Calculated properties

Cu2Pd5(100) surface [C2/m], d_slab = 10.9 Å
functional: WC
D(E) averaged from about 0.2 eV below to about 0.2 eV above EF: 1.360 states/eV per atom

CrAsBr [R3m], neutral As-on-Br antisite (site 1 of 2), 24-atom cell
functional: WC
remark: doubtful: the moment doesn't fit the electron count, so bands are partly filled on this k-mesh
net magnetic moment of the simulation cell (spin only): 14.88 μB
max. atomic spin moment ms: 2.370 μB

BiIn(100) surface [P4/nmm], d_slab = 7.3 Å
functional: DFT-PBEsol
work function φ: 4.0 eV

AlBN2 [R3m]
functional: PBE0
calculated largest energy gap near the Fermi level: 5.186 eV
calculated energy of the lowest unoccupied state relative to the highest occupied state: 5.186 eV